First-principles data

formula; symmetry; case; theory; remark; result; experiment
Ru4NiSi5 (ruthenium nickel silicide); C2/m; -; HSE06; -; theoretical VBM–CBM gap 0.00 eV; -
Sc2Si3Ge; Pm; -; PET-OMat-S (machine-learned potential); without LO-TO splitting; ω_max(Γ) 415 cm⁻¹; -
intermetallic LuBi; Pm-3m; -; MACE-MPA-0 (machine-learned potential); -; heat of formation -0.47 eV per atom; -
FePt; R-3m; -; LDA (VWN); -; magnetization M 1.53 Bohr magnetons per atom; FePt (L1_0, P4/mmm): saturation moment per atom = 1.7 μB (approximate value, magnetometry)
intermetallic Ce3FeIn; Pm-3m; -; PBEsol+SOC; -; density of states N(E) averaged over approximately EF ± 0.2 eV 3.924 states/eV per atom; -
Ba2AgAu4Sb3 (barium silver gold antimonide); P-4m2; +2.25% uniaxial strain along [110]; PBEsol; -; "density of states N(E) averaged over approximately EF ± 0.2 eV 0.275 states/eV per atom; total energy per atom referenced to zero strain 1.130 meV/atom; axial stress under uniaxial loading (tensile positive) 0.758 GPa"; -
BaRu2SbP; I4mm; on the lattice of BaRu2AsP; HSE06; -; theoretical VBM–CBM gap 0.00 eV; -
cubic KNbO3; -; +2% uniaxial strain along [001]; r2SCAN; -; "strong-absorption onset (α = 10 μm⁻¹) 2.759 eV; reflectivity at 589 nm 20.52 %; index of refraction at 589 nm 2.657; imaginary refractive index (589 nm) 0.000; index of refraction at 193 nm 1.533; imaginary refractive index (193 nm) 0.584"; unstrained KNbO3 (Amm2): refractive index = 2.3